First-principles data

Compound  Space group  System  experiment  Theory  Remark  Result
HgSe  Pnma  sheet, 2 layers  -  HSE06+D3  -  electron affinity χ 4.2 eV
ordered ScAs0.5Sb0.5  R-3m  substitutional Sn impurity at the Sb site (Sn_{Sb}), 1 in 7  -  HSE06 hybrid DFT  doubtful: it includes the strain energy of another functional's geometry  substitution energy E_sub 1.4 eV
NpOSe  P4/nmm  (100) surface, 7.6 Å film  -  DFT (PBEsol)  doubtful  vacuum work function 4.5 eV
NbV3O10  Pm  -  -  HSE06+D3  -  D_calc 4.016 g/cm3; mean nearest-neighbour (NN) spacing 1.725 angstrom; lattice parameter along the a axis 6.424 angstrom; cell length b 3.602 angstrom; c lattice constant 7.251 angstrom; β angle of the conventional unit cell 90.90 deg
La3SnO2  I4/mmm  H substituting for O, 1 in 10  -  r2SCAN meta-GGA  -  lattice parameter along the a axis 4.842 angstrom; c lattice constant 12.15 angstrom; mean distance between the dopant and its 5 nearest neighbours 2.519 angstrom; volumetric strain based on volume per atom -0.083 %
K2NaZnF6  Fm-3m  -  -  PET-MAD-S 1.6 (machine-learned potential)  -  incompressibility 49 GPa
ZrPdAg  P4/nmm  substitutional vanadium impurity at the Zr site, 1 in 8  -  DFT (PBEsol)  -  density of electronic states g(E) within roughly 0.4 eV on either side of the Fermi level 0.587 states/eV per atom
TaMoRuCoRh4  Amm2  -  -  r2SCAN meta-GGA  -  density of electronic states g(E) within roughly 0.4 eV on either side of the Fermi level 0.689 states/eV per atom; ΔH_mix relative to TaMoRuCo5 (Amm2) and TaMoRuRh5 (Amm2) 18.78 meV atom⁻¹
Hf3Ru2Ga  P4/mmm  -  -  PET-OMAD-S (machine-learned potential)  -  volume per atom 17 A^3/atom
Ge3Si4  R-3m  neutral Si vacancy (site 4 of 4), 42-atom cell  -  r2SCAN meta-GGA  -  theoretical energy separation between the highest filled and lowest empty states 0.000 eV
TaMoN2  P-6m2  -  -  optB88-vdW  doubtful: it includes the strain energy of another functional's geometry  formation enthalpy -1.0 eV atom⁻¹
cotunnite HfO2  -  substitutional Ag impurity at the Hf site (Ag_{Hf}), 12.5% Ag  -  DFT (PBEsol)  -  cell spin magnetic moment 1 Bohr magnetons; max. atomic spin moment ms 0.251 Bohr magnetons
MnCoO4  Imma  -  -  PBEsol+DMFT  -  highest long-lived on-site d-electron moment in the paramagnetic (PM) phase 2.916 Bohr magnetons; largest equal-time local magnetic moment of any d shell 3.137 Bohr magnetons
(10-10)-oriented Sc3Ru2IrAl3 surface  P-62m  5.9 Å film  -  DFT-LDA  -  density of electronic states g(E) within roughly 0.2 eV on either side of the Fermi level 0.579 states/eV per atom
Pd4CuIn3  P4/mmm  substitutional Pt impurity at the Pd site (Pt_{Pd}) (8-fold site), 1 in 16  -  DFT-LDA  -  density of electronic states g(E) within roughly 0.4 eV on either side of the Fermi level 0.352 states/eV per atom
HfAg4  I4/mmm  -  -  r2SCAN meta-GGA  -  density of electronic states g(E) within roughly 0.4 eV on either side of the Fermi level 0.521 states/eV per atom
Ag5Te2Se  C2/c  -  -  DFT (PBEsol)  -  density of electronic states g(E) within roughly 0.4 eV on either side of the Fermi level 0.339 states/eV per atom
Zr3Pt4Si4  C2/m  substitutional Bi impurity at the Si site (Bi_{Si}) (next to 6 Pt and 3 Zr), 1 in 12  -  AM05  doubtful: it includes the strain energy of another functional's geometry  substitution energy E_sub 3.5 eV
ZnV2O4  I41/amd  substitutional Co impurity at the Zn site (Co_{Zn}), 1 in 4  -  r2SCAN meta-GGA  not the ground state  density of electronic states g(E) within roughly 0.4 eV on either side of the Fermi level 0.468 states/eV per atom; spin polarization ratio near the Fermi energy 99.55 %; cell spin magnetic moment 19 Bohr magnetons; max. atomic spin moment ms 2.543 Bohr magnetons
NaCl-type CdSe  -  substitutional Er impurity at the Cd site (Er_{Cd}), 1 in 16  -  DFT (PBEsol)  -  substitution energy E_sub -3.5 eV
monoclinic As2Te3  -  -  band gap = 1.0 eV (298 K)  r2SCAN+D3(BJ)  -  theoretical max. energy gap near EF 0.594 eV; theoretical energy separation between the highest filled and lowest empty states 0.594 eV
Y3Zn2Al7  R-3m  neutral Al antisite on the Zn site (Al_{Zn}), 48-atom cell  -  r2SCAN+SOC  doubtful  density of electronic states g(E) within roughly 0.4 eV on either side of the Fermi level 0.328 states/eV per atom
SrNiGe2  Cmcm  (001) surface, 4.2 Å film  -  DFT (PBEsol)  -  density of electronic states g(E) within roughly 0.2 eV on either side of the Fermi level 0.776 states/eV per atom
LiZr3  I4/mmm  -  -  r2SCAN+SOC  -  density of electronic states g(E) within roughly 0.4 eV on either side of the Fermi level 1.037 states/eV per atom
orthorhombic AgCNS  Pnnm  substitutional W impurity at the Ag site (W_{Ag}), 1 in 8  -  optB88-vdW  doubtful: it includes the strain energy of another functional's geometry  substitution energy E_sub 3.7 eV
Ca5MnP4  Cm  -  -  DFT-LDA  not the ground state  max. atomic spin moment ms 3.969 Bohr magnetons
YbAgBi  P63mc  substitutional In impurity at the Bi site (In_{Bi}), 1 in 12  -  HSE06 hybrid DFT  -  density of electronic states g(E) within roughly 0.4 eV on either side of the Fermi level 0.174 states/eV per atom
ordered GaP0.6Sb0.4  Imm2  -  -  r2SCAN meta-GGA  -  volume per atom 23 A^3/atom
ZnCN2  C2  substitutional Ge impurity at the C site (Ge_{C}), 1 in 8  -  HSE06 hybrid DFT  -  lattice parameter along the a axis 8.968 angstrom; c lattice constant 5.481 angstrom; mean distance between the dopant and its 2 nearest neighbours 1.665 angstrom; volumetric strain based on volume per atom 2.458 %
V2Cr2Al5  Immm  -  -  DFT (PBEsol)  -  density of electronic states g(E) within roughly 0.4 eV on either side of the Fermi level 0.867 states/eV per atom; spin polarization ratio near the Fermi energy 0.72 %; maximum zone-centre vibrational frequency of the computational cell 372.9 cm-1; max. atomic spin moment ms 1.122 Bohr magnetons
Ga4AlN3P2  C2  -  -  PET-OMat-S (machine-learned potential)  -  volume per atom 15 A^3/atom
Zr2InGa2  P4/mbm  substitutional Al impurity at the Ga site (Al_{Ga}), 1 in 12  -  DFT (PBEsol)  -  density of electronic states g(E) within roughly 0.4 eV on either side of the Fermi level 0.482 states/eV per atom